Calculated properties

| Crystal | System | Theory | Remark | out-of-plane polar offset Δz(cation–anion) at cation plane 1 [Å] | out-of-plane polar offset Δz(cation–anion) at cation plane 2 [Å] | out-of-plane polar offset Δz(cation–anion) at cation plane 3 [Å] | out-of-plane polar offset Δz(cation–anion) at cation plane 4 [Å] | out-of-plane polar offset Δz(cation–anion) at cation plane 5 [Å] | out-of-plane polar offset Δz(cation–anion) at cation plane 6 [Å] |
|---|---|---|---|---|---|---|---|---|---|
| RuAl(110)/wz-GaN(0001)/RuAl(110) stack in short circuit | single-domain ferroelectric 8 cation planes thick, misfit taken up by straining CsCl-type RuAl, abrupt interfaces, P directed from plane 1 toward the opposite interface | r2SCAN+rVV10 | not checked against measurements; the electrode is strained by up to 7.6% | 0.66 | 0.64 | 0.64 | 0.64 | 0.64 | 0.64 |
| slab of Pca2_1 Hf0.5Zr0.5O2(111) in contact on both sides with the (111) surface of short-circuited rhodium electrodes | 8-cation-layer ordered-alloy film, fcc Rh coherently strained to it, single domain, atomically abrupt interfaces, cubic fluorite as the polarization reference, P pointing from layer 1 to the last layer | r2SCAN+rVV10 | not checked against measurements | 0.14 | 0.18 | 0.17 | 0.17 | 0.17 | 0.17 |
| a shorted capacitor of wurtzite AlN (0001) between N-ended HfN(111) electrodes | 8 cation planes thick, rock-salt HfN strained to fit the film, abrupt single-domain model, planes counted from the interface that the polarization points away from | r2SCAN+rVV10 | not checked against measurements | 0.54 | 0.62 | 0.61 | 0.61 | 0.61 | 0.61 |
| a shorted capacitor of wurtzite Al0.67Sc0.33N (0001) between Al(111) electrodes | 8 cation planes thick, ordered alloy with zigzag chains of the rarer cation, fcc Al strained to fit the film, abrupt single-domain model, with 1/3 F added for each outermost cation at its top interface, polarized toward the top interface, planes counted from the interface that the polarization points away from | r2SCAN+rVV10 | not checked against measurements; an electrode reconstructed | 0.48 | 0.50 | 0.50 | 0.50 | 0.50 | 0.48 |
| short-circuited Pt(001)/PbTiO3(001)/Pt(001) capacitor with a tetragonal P4mm film | 21 cation planes thick, ending in PbO, fcc Pt strained to fit the film, abrupt single-domain model, planes counted from the interface that the polarization points away from | r2SCAN+rVV10 | not checked against measurements | 0.47 | 0.32 | 0.45 | 0.33 | 0.45 | 0.33 |
| short-circuited Pt(001)/BaTiO3(001)/Pt(001) capacitor with a tetragonal P4mm film | 17 cation planes thick, ending in BaO, fcc Pt strained to fit the film, abrupt single-domain model, planes counted from the interface that the polarization points away from | r2SCAN+rVV10 | not checked against measurements | 0.35 | 0.13 | 0.16 | 0.16 | 0.15 | 0.16 |
| a shorted capacitor of tetragonal (P4mm) PbTiO3 (001) between RuO2-ended SrRuO3(001) electrodes | 17 cation planes thick, ending in PbO, at -1% biaxial strain, cubic perovskite SrRuO3 strained to fit the film, abrupt single-domain model, planes counted from the interface that the polarization points away from | r2SCAN+rVV10 | not checked against measurements | 0.37 | 0.30 | 0.38 | 0.31 | 0.38 | 0.31 |
| a shorted capacitor of tetragonal (P4mm) BaTiO3 (001) between V(001) electrodes | 17 cation planes thick, ending in TiO2, bcc V strained to fit the film, abrupt single-domain model, planes counted from the interface that the polarization points away from | r2SCAN+rVV10 | not checked against measurements; the electrode is strained by up to 5.9% | 0.18 | 0.12 | 0.14 | 0.12 | 0.13 | 0.12 |
| shorted FeCAP made of (001)-oriented Pca21 Hf0.5Zr0.5O2 and W(110) electrodes | 8 cation planes thick, ordered alloy, bcc W strained to fit the film, abrupt single-domain model, polarization counted from cubic fluorite, with 1/2 O added and 1/2 H added for each outermost cation at its top interface, polarized away from the top interface, planes counted from the interface that the polarization points away from | r2SCAN+rVV10 | not checked against measurements | 0.31 | 0.30 | 0.31 | 0.31 | 0.31 | 0.31 |
| parallel-plate capacitor of wurtzite-type Al0.67Sc0.33N(0001) with both Pt(111) plates grounded | 6-cation-plane alloy film, zigzag-chain minority-cation order, Pt (fcc) strained to match, abrupt contacts, single-domain state, planes indexed from the contact P points away from | r2SCAN+rVV10 | not checked against measurements | 0.45 | 0.52 | 0.52 | 0.51 | 0.51 | 0.57 |
| short-circuited Hf/wz-Al0.75Sc0.25N/Hf heterostructure with all layers (0001)-oriented | 8 cation planes thick, ordered alloy with zigzag chains of the rarer cation, hcp Hf strained to fit the film, single domain, planes counted from the interface that the polarization points away from | r2SCAN+rVV10 | not checked against measurements; an interface reacted | 2.17 | 0.57 | 0.56 | 0.56 | 0.57 | 0.57 |
| shorted FeCAP made of (111)-oriented Pca21 Hf0.5Zr0.5O2 and Ru(0001) electrodes | 6 cation planes thick, ordered alloy, hcp Ru strained to fit the film, abrupt single-domain model, polarization counted from cubic fluorite, with 1/2 O added and 1/2 H added for each outermost cation at its top interface, polarized away from the top interface, planes counted from the interface that the polarization points away from | r2SCAN+rVV10 | not checked against measurements | 0.16 | 0.15 | 0.16 | 0.16 | 0.16 | 0.20 |
| shorted FeCAP made of (111)-oriented Pca21 ZrO2 and Ti(0001) electrodes | 6 cation planes thick, hcp Ti strained to fit the film, single domain, polarization counted from cubic fluorite, planes counted from the interface that the polarization points away from | r2SCAN+rVV10 | not checked against measurements; the electrode is strained by up to 7.4%; an electrode reconstructed; an interface reacted | 0.20 | 0.18 | 0.18 | 0.18 | 0.18 | -0.16 |
| parallel-plate capacitor of wurtzite-type AlN(0001) with both Al(110) plates grounded | 8 cation layers thick, fcc Al strained to match the film, abrupt interfaces, single domain, layers numbered along the polarization direction | r2SCAN+rVV10 | not checked against measurements | 0.60 | 0.59 | 0.59 | 0.59 | 0.59 | 0.59 |
| a shorted capacitor of tetragonal (P4mm) BaTiO3 (001) between RuO2-ended SrRuO3(001) electrodes | 17 cation planes thick, ending in BaO, at -3% biaxial strain, cubic perovskite SrRuO3 strained to fit the film, abrupt single-domain model, planes counted from the interface that the polarization points away from | r2SCAN+rVV10 | not checked against measurements | 0.15 | 0.18 | 0.18 | 0.19 | 0.18 | 0.19 |
| a shorted capacitor of tetragonal (P4mm) PbZr0.5Ti0.5O3 (001) between NbO2-ended SrNbO3(001) electrodes | 17 cation planes thick, ending in PbO, ordered alloy, cubic perovskite SrNbO3 strained to fit the film, abrupt single-domain model, planes counted from the interface that the polarization points away from | r2SCAN+rVV10 | not checked against measurements | 0.47 | 0.35 | 0.48 | 0.36 | 0.48 | 0.35 |